DFT results

r2SCAN on HSE06 geometries gives indium incorporated on the aluminum sublattice in α-aluminium oxide (charge +1, spin 1/2, about C1 symmetry, nucleus: Al with 6 O at 1.82 to 2.00 Å, 1.86 Å from the atom with the most spin) (remark: the isotropic part lacks core polarization) a ²⁷Al isotropic hyperfine coupling constant of -20.3 MHz and an axial part b of the aluminum-27 hyperfine interaction (A∥ = A$_{iso}$ + 2b) of 0.51 MHz. HSE06 gives oxygen incorporated on the nitrogen sublattice adjacent to an aluminum vacancy defect in wurtzite aluminium nitride (charge 0, spin 1, about Cs symmetry, nucleus: Al with 4 N at 1.87 to 1.89 Å, 1.87 Å from the atom with the most spin, mean of 2 alike, the higher in isotropic coupling's size of 2 such) (remark: the isotropic part lacks core polarization) a ²⁷Al isotropic hyperfine coupling constant of -14.0 MHz and an axial part b of the aluminum-27 hyperfine interaction (A∥ = A$_{iso}$ + 2b) of 0.62 MHz.